First-principles data

When a (100)-oriented monoclinic Co<sub>2</sub>Al<sub>3</sub> surface (C2/m) (14.8 Å slab) is calculated with r²SCAN (remark: doubtful: it includes the strain energy of another functional's geometry), the surface energy is 1.0 J/m².
When a (10-10)-oriented hexagonal InSn surface (P6<sub>3</sub>/mmc) (4.0 Å slab) is calculated with MACE-MPA-0 (machine-learned potential), the surface energy is 0.4 J/m².
When the (010) surface of GaAl4As5 (Cm) (4.0 Å film) is calculated with PBEsol, the surface energy is 0.6 J/m².
We ran PBEsol on a (0001)-oriented ilmenite lithium niobate surface (4.7 Å slab) and found that its surface energy is 0.3 J/m².